| Formula | Symmetry | Case | Method | Remark | Defect formation enthalpy ΔH<sub>f</sub> [eV] |
|---|---|---|---|---|---|
| tetragonal TaNi<sub>14</sub>Ga | P4/mmm, #123 | neutral Ni vacancy defect (VNi) (site 1 of 5), supercell size: 32 atoms, reference: pure elements | PBEsol | - | 1.63 |
| tetragonal ScPd<sub>5</sub>S | P4/mmm, #123 | neutral S self-interstitial (S<sub>i</sub>), supercell size: 28 atoms, reference: pure elements | r²SCAN | - | 1.38 |
| Au1 N2 Ti3 | P63/mmc | neutral gold vacancy defect, 48-atom cell, from the pure elements | PBEsol | - | 2.08 |
| monoclinic La<sub>2</sub>Cr<sub>2</sub>C<sub>3</sub> | C2/m, #12 | neutral N interstitial (N<sub>i</sub>), supercell size: 28 atoms, reference: pure elements | r2SCAN+SOC | doubtful: it includes the strain energy of another functional's geometry | -1.02 |
| hexagonal IrCo<sub>6</sub>Ni | P-6m2, #187 | neutral Co vacancy defect (VCo) (site 2 of 2), supercell size: 24 atoms, reference: pure elements | r²SCAN | - | 1.90 |
| hexagonal YPd<sub>2</sub>Si | P6<sub>3</sub>/mmc, #194 | neutral Si vacancy defect (VSi), supercell size: 32 atoms, reference: pure elements | MS1 | doubtful: it includes the strain energy of another functional's geometry | 2.42 |
| trigonal Ta<sub>4</sub>V<sub>2</sub>C<sub>3</sub> | P3m1, #156 | neutral vanadium vacancy defect (Va<sub>V</sub>) (site 1 of 2), supercell size: 36 atoms, reference: pure elements | PBEsol | - | 4.88 |
| tetragonal Ca<sub>2</sub>AuCu | P4/mmm, #123 | neutral Ca vacancy defect (VCa), supercell size: 32 atoms, reference: pure elements | r2SCAN+SOC | - | 2.05 |
| tetragonal CdIn<sub>2</sub>GeN<sub>4</sub> | I-42m, #121 | neutral Ar interstitial (Ar<sub>i</sub>), supercell size: 32 atoms, reference: pure elements | PET-OMat-S (machine-learned potential) | - | 7.39 |
| orthorhombic ScZnSn | Pnma, #62 | neutral Zn vacancy defect (VZn), supercell size: 24 atoms, reference: pure elements | HSE06 | doubtful: it includes the strain energy of another functional's geometry | 0.15 |
| monoclinic Zr<sub>3</sub>Ta<sub>5</sub>C<sub>8</sub> | Cm, #8 | neutral Ta vacancy defect (VTa) (site 4 of 5), supercell size: 48 atoms, reference: pure elements | rMS-RPBEl | doubtful: it includes the strain energy of another functional's geometry | 5.75 |
| rhombohedral Ag<sub>7</sub>In<sub>6</sub> | R-3m, #166 | neutral In vacancy defect (VIn) (8-fold site), Ag-rich limit, 26-atom supercell | LDA | doubtful: it includes the strain energy of another functional's geometry | 1.05 |